Simulation summary

Pb2ZrTiO6 (I4mm) | HSE06 | V/N: 14 Å³/atom